First-principles data

r2SCAN+rVV10 run on Pm-3m HoTl(111) on P63/mmc Tm(0001) finished: work of separation W_sep = 2.19 J/m2, d_min (film–substrate) = 2.94 angstrom, contact potential across the interface = 0.74 eV
r2SCAN+rVV10 with HSE06 band edges run on Pnma LaBO3(011) on Ibam SiS2(100) finished: valence band offset of LaBO3 with respect to SiS2 = 1.22 eV, conduction band offset of LaBO3 with respect to SiS2 = 4.08 eV
DFT-r2SCAN run on film of SrTi on a-HfO2 (remark: a learned potential made the glass) finished: work function of the separated electrode = 2.782 eV, work of separation W_sep without relaxation = 2.944 J/m2
DFT-r2SCAN run on Si0.75Ge0.25/Si(110) heterojunction with Tl on an interfacial Ge or Si site, 0.6·10¹⁴ at./cm² (remark: the alloy is an ordered stand-in) finished: interface segregation energy E_seg with respect to bulk Si = -0.09 eV, ΔE_seg (Si0.75Ge0.25 bulk → interface) = 0.02 eV